Calculated properties

## RbKO (F-43m, #216)
LDA results
min. optical phonon freq. at Γ (imag. as negative): 139.6 cm-1

## Si6CSn2Ge3 (C2, #5), +1.6% biaxial strain in the (001) plane, other dimensions held
r2SCAN results
min. optical phonon freq. at Γ (imag. as negative): 82.85 cm-1

## In2PbBr6 (R3, #146)
HSE06+D3 results
min. optical phonon freq. at Γ (imag. as negative): 22.45 cm-1

## BaAuZn2 (R-3m)
PET-OMAD-S (machine-learned potential) results
min. optical phonon freq. at Γ (imag. as negative): 27.49 cm-1

## MgCuP (P63mc)
PBEsol results
min. optical phonon freq. at Γ (imag. as negative): 113.7 cm-1

## SrBi2O4 (C2/m, #12), -1% uniaxial strain along [001]
rVV10 results
min. optical phonon freq. at Γ (imag. as negative): 37.40 cm-1

## BSiPN4 (R3, #146), +4.5% biaxial strain in the (10-10) plane
r2SCAN+D4 results
min. optical phonon freq. at Γ (imag. as negative): 249.5 cm-1
direction-averaged optical dielectric constant: 3.642
static refractive index n(0) averaged over directions: 1.908

## YInS3 (Pnma, #62)
r2SCAN results
min. optical phonon freq. at Γ (imag. as negative): -42.67 cm-1
direction-averaged optical dielectric constant: 7.232
static refractive index n(0) averaged over directions: 2.689